| compound | symmetry | system | theory | result |
|---|---|---|---|---|
| Y2TaNbO8 | #2 | 2 + 2 superlattice | DFT (PBEsol) | average distance between Nb and its 6 nearest neighbours 2.022 Å |
| NbWRe2P4 | #25 | 2 + 2 superlattice | DFT (PBEsol) | average distance between Nb and its 6 nearest neighbours 2.467 Å |
| TaNbMo2S8 | #6 | 2 + 2 superlattice | r2SCAN+D3(BJ) | average distance between Nb and its 6 nearest neighbours 2.451 Å; average distance between Ta and its 6 nearest neighbours 2.445 Å |
| TaNbAsP | Cm | 1 + 1 superlattice | DFT (PBE) | average distance between Nb and its 6 nearest neighbours 2.588 Å; average distance between Ta and its 6 nearest neighbours 2.589 Å |